DFT results

formula; case; method; remark; result
gas-phase abstraction Pt(CH3)2(cod) + Br → Pt(cyclo[CH2CH2CHCHCH2CHCHCH])(CH3)2 + HBr; cod: 1,5-cyclooctadiene; transition-state theory with Eckart tunneling on ωB97M-V//ωB97X-D3(BJ); not checked against measurements; "log10 of the reaction probability per collision (100 °C, high-pressure limit) -3.8; log10 of the reaction probability per collision (200 °C, high-pressure limit) -3.5; log10 of the reaction probability per collision (300 °C, high-pressure limit) -3.3; log10 of the reaction probability per collision (400 °C, high-pressure limit) -3.1"
the gas-phase protolysis WF6 + CH3SH → W(CH3S)F5 + HF; -; transition-state theory with Eckart tunneling on ωB97M-V//ωB97X-D3(BJ); this method missed its lab check on rates; "log10 of the reaction probability per collision (100 °C, high-pressure limit) -18.7; log10 of the reaction probability per collision (200 °C, high-pressure limit) -15.8; log10 of the reaction probability per collision (300 °C, high-pressure limit) -13.9; log10 of the reaction probability per collision (400 °C, high-pressure limit) -12.5"
bimolecular gas-phase exchange SiH₃F + BH₃ → SiH₄ + BH₂F; -; transition-state theory with Eckart tunneling on ωB97M-V//ωB97X-D3(BJ); not checked against measurements; "log10 of the reaction probability per collision (100 °C, high-pressure limit) -10.5; log10 of the reaction probability per collision (200 °C, high-pressure limit) -9.1; log10 of the reaction probability per collision (300 °C, high-pressure limit) -8.1; log10 of the reaction probability per collision (400 °C, high-pressure limit) -7.4"
gas-phase formation of Hf(CH₃O)₃I and CH₃OH from Hf(CH₃O)₄ and HI by protonolysis; -; transition-state theory with Eckart tunneling on ωB97M-V//ωB97X-D3(BJ); "this method missed its lab check on rates; overstated, as the saddle lies below the reactants"; "log10 of the reaction probability per collision (100 °C, high-pressure limit) -2.7; log10 of the reaction probability per collision (200 °C, high-pressure limit) -2.9; log10 of the reaction probability per collision (300 °C, high-pressure limit) -3.0; log10 of the reaction probability per collision (400 °C, high-pressure limit) -3.1"
gas-phase ligand exchange Mo((CH3)3CN)2(N(CH3)2)2 + SiH(CH3)3 → MoH((CH3)3CN)2(N(CH3)2) + Si(CH3)3(N(CH3)2); -; transition-state theory with Eckart tunneling on ωB97M-V//ωB97X-D3(BJ); not checked against measurements; "log10 of the reaction probability per collision (100 °C, high-pressure limit) -17.4; log10 of the reaction probability per collision (200 °C, high-pressure limit) -15.5; log10 of the reaction probability per collision (300 °C, high-pressure limit) -14.2; log10 of the reaction probability per collision (400 °C, high-pressure limit) -13.2"
gas-phase ligand exchange Ni(dmap)2 + SiH(CH3)3 → NiH(dmap) + Si(CH3)3(OCH(CH2N(CH3)2)(CH3)); dmap: 1-dimethylamino-2-propoxide; transition-state theory with Eckart tunneling on ωB97M-V//ωB97X-D3(BJ); "not checked against measurements; needs a change of spin, so may be far slower; another path, which needs no crossing of spins, may set the rate"; "log10 of the reaction probability per collision (100 °C, triplet path, high-pressure limit) -11.0; log10 of the reaction probability per collision (200 °C, triplet path, high-pressure limit) -9.9; log10 of the reaction probability per collision (300 °C, triplet path, high-pressure limit) -9.1; log10 of the reaction probability per collision (400 °C, triplet path, high-pressure limit) -8.6"
the gas-phase ligand exchange In(C2H5)2F + Zn(C2H5)2 → In(C2H5)3 + Zn(C2H5)F; -; transition-state theory with Eckart tunneling on ωB97M-V//ωB97X-D3(BJ); "not checked against measurements; part of the path wasn't followed, so the barrier may be higher; overstated, as the saddle lies below the reactants"; "log10 of the reaction probability per collision (100 °C, high-pressure limit) -1.6; log10 of the reaction probability per collision (200 °C, high-pressure limit) -1.5; log10 of the reaction probability per collision (300 °C, high-pressure limit) -1.9; log10 of the reaction probability per collision (400 °C, high-pressure limit) -2.6"
gas-phase protolysis Hf(N(CH3)2)3Cp + HCOOH → Hf(N(CH3)2)3(HCOO) + CpH; -; transition-state theory with Eckart tunneling on ωB97M-V//ωB97X-D3(BJ); "this method missed its lab check on rates; part of the path wasn't followed, so the barrier may be higher"; "log10 of the reaction probability per collision (100 °C, high-pressure limit) -13.2; log10 of the reaction probability per collision (200 °C, high-pressure limit) -11.8; log10 of the reaction probability per collision (300 °C, high-pressure limit) -10.8; log10 of the reaction probability per collision (400 °C, high-pressure limit) -10.1"